Au4InSnSb2 in I4/mmm, (100) surface, 5.6 Å film by DFT (PBEsol) (remark: doubtful) => electronic density of states near the Fermi level (within about 0.2 eV) 0.567 states/eV per atom
Ba5Mg intermetallic in C2/m, no. 12, (100) slab, thickness t = 13.6 Å by HSE06 hybrid DFT => electronic density of states near the Fermi level (within about 0.2 eV) 1.335 states/eV per atom
Hf2VC3 (hafnium vanadium carbide) in I4/mmm, no. 139, (110) slab, thickness t = 9.0 Å by HSE12s => electronic density of states near the Fermi level (within about 0.2 eV) 0.224 states/eV per atom
Sc2CuGa3 intermetallic in P3m1, no. 156, (11-20) slab, thickness t = 10.5 Å by HSE06 hybrid DFT => electronic density of states near the Fermi level (within about 0.2 eV) 0.330 states/eV per atom
Sc3Sb2Te, (010) film, about 12 Å thick ({110} on the underlying cubic axes), with As for the outermost Sb by r2SCAN meta-GGA => electronic density of states near the Fermi level (within about 0.2 eV) 0.740 states/eV per atom
W2IrRh intermetallic in P4/mmm, no. 123, (110) slab, thickness t = 5.8 Å by HSE06 hybrid DFT => electronic density of states near the Fermi level (within about 0.2 eV) 0.591 states/eV per atom
Nb4CrSi3 (niobium chromium silicide) in I4/mcm, no. 140, (101) slab, thickness t = 6.6 Å by r2SCAN meta-GGA (remark: doubtful) => electronic density of states near the Fermi level (within about 0.2 eV) 0.544 states/eV per atom, degree of spin polarisation around E_F -6.33 %, maximum site-projected spin moment 3.288 μ_B
TiNbSb in P4/nmm, (001) surface, 17.6 Å film by r2SCAN+SOC => electronic density of states near the Fermi level (within about 0.2 eV) 0.753 states/eV per atom
CrMoCN(11-20) in P3m1, no. 156, thickness t = 5.6 Å by HSE06 hybrid DFT => electronic density of states near the Fermi level (within about 0.2 eV) 0.385 states/eV per atom
MgScGa in P-62m, (10-10) surface, 6.0 Å film by HSE06 hybrid DFT => electronic density of states near the Fermi level (within about 0.2 eV) 0.778 states/eV per atom
V5W4Ru in P4/mmm, (101) surface, 8.9 Å film by r2SCAN meta-GGA => electronic density of states near the Fermi level (within about 0.2 eV) 0.903 states/eV per atom
TaWCo4 intermetallic in P-3m1, no. 164, (10-10) slab, thickness t = 4.0 Å by AM05 => electronic density of states near the Fermi level (within about 0.2 eV) 1.313 states/eV per atom, degree of spin polarisation around E_F -11.60 %, maximum site-projected spin moment 0.924 μ_B